DFT results

Q: What does HSE give for an Y–Mg defect pair (Y(Al)–Mg(Al)) in sapphire (Al2O3) (charge 0, spin 1/2, about C1 symmetry, nucleus: Al with 6 O at 1.85 to 1.98 Å, 1.87 Å from the atom with the most spin)?
A: The quadrupole coupling eQVzz/h of ²⁷Al is -1.86 MHz, the field-gradient asymmetry η is 0.60, the net spin on the atom (in its Voronoi cell) is -0.006 electrons, the net s spin on the atom (in its PAW sphere) is -0.002 electrons, the net p spin on the atom (in its PAW sphere) is -0.004 electrons and the net d spin on the atom (in its PAW sphere) is -0.001 electrons.

Q: What does r²SCAN on HSE06 geometries give for Sc on Al's site next to a vacancy of N in wurtzite AlN (space group P63mc) (charge -2, spin 1/2, about C1 symmetry, nucleus: Al with 3 N at 1.93 to 1.96 Å, 2.77 Å from the atom with the most spin)?
A: The quadrupole coupling eQVzz/h of ²⁷Al is -8.92 MHz and the net spin on the atom (in its Voronoi cell) is 0.057 electrons.

Q: What does PBEsol on HSE06 geometries give for an Al–Al defect pair (Al(Hf)–Al(Hf)) in monoclinic HfO2 (charge -1, spin 1/2, about C1 symmetry, nucleus: Al with 6 O at 1.87 to 2.03 Å, part of the defect, 1.92 Å from the atom with the most spin) (remark: this charge is never the stable one)?
A: The quadrupole coupling eQVzz/h of ²⁷Al is 3.49 MHz and the net spin on the atom (in its Voronoi cell) is -0.006 electrons.

Q: What does PBEsol on HSE06 geometries give for a C–Al defect pair (C(i)–Al(C)) in C (space group Fd-3m) (charge -2, spin 1/2, about Cs symmetry, nucleus: Al with 5 C at 1.80 to 2.04 Å, part of the defect, 2.4 Å from the atom with the most spin)?
A: The quadrupole coupling eQVzz/h of ²⁷Al is -7.66 MHz and the net spin on the atom (in its Voronoi cell) is 0.002 electrons.